DFT results

N substituting for O near the a-SiO2/a-InGaZnO4 interface, 0.8 Å into the amorphous InGaZnO4 from interface 1, at a site bonded to 1 Ga + 1 In + 1 Si by DFT-HSE06 (remark: one site in one model; a metastable level; the glass itself may hold the carrier; includes a wider rearrangement of the stack; not converged with the cell's size; an unsure charge correction; this method missed its lab check; includes rebonding) -> ε_vert(+3→+4) − E_VBM(a-InGaZnO4) 0.30 eV, lattice relaxation energy following the vertical +3 → +4 transition 1.69 eV, mass-weighted structural difference between the equilibrium geometries in charge states +4 and +3 25.5 amu^½ Å